First-principles data

Crystal  Symmetry  Method  Remark  Formation energy from the elements [eV per atom]
cubic Ru3Ti5  #229  DFT-PBEsol  -  -0.53
monoclinic C2Li2N2OS  #6  rev-vdW-DF2  -  -0.75
orthorhombic Fe2NiPd3Pt2  #25  DFT-PBEsol  -  -0.05
Y4Ti3O12  R-3  TM  -  -3.47
orthorhombic CuRhSe4Sn  #74  DFT-r2SCAN  -  -0.48
monoclinic Hg8S3SeTe4  #5  LAK  doubtful: it includes the strain energy of another functional's geometry  -0.02
trigonal HfN2Zn  #156  vdW-DF-C09  -  -1.38
tetragonal Ag2In2Y  #139  DFT-r2SCAN  -  -0.27
BeZn3S3Se  P3m1  DFT (LDA)  -  -0.89
tetragonal FeGa3Mn2  #123  MS-PBEl  doubtful: it includes the strain energy of another functional's geometry  -0.21
tetragonal Ba4CuMg3  #123  DFT-HSE06  -  -0.01
FeNiSe  P-3m1  rev-vdW-DF2  -  -0.09
MgGeTl2In2O8  Cm  BLYP  doubtful: it includes the strain energy of another functional's geometry  -1.31
CdMg3S4  Pmm2  MACE-MPA-0 (machine-learned potential)  -  -1.23
TaCoAl  P-62m  DFT-PBEsol  -  -0.38
orthorhombic HgPb2S4Sn  #25  DFT-r2SCAN  -  -0.43
tetragonal BaHfSe3  #140  PET-MAD-S 1.6 (machine-learned potential)  -  -1.90
AgScSe2  P3m1  RPA@r2SCAN  -  -1.23
hexagonal CCdFO3Rb  #187  r2SCAN+D3(BJ)  doubtful: it includes the strain energy of another functional's geometry  -1.92
tetragonal InPd5Zr4  #123  DFT-PBEsol  -  -0.60
monoclinic AgCa2LuTe4  #10  MS2  doubtful: it includes the strain energy of another functional's geometry  -1.21
hexagonal Al2FeNb6  #189  DFT-PBEsol  -  -0.15
orthorhombic CuLa2N3  #71  DFT-PBEsol  -  -0.81
Mg2HgO3  C2/m  MACE-MPA-0 (machine-learned potential)  -  -1.85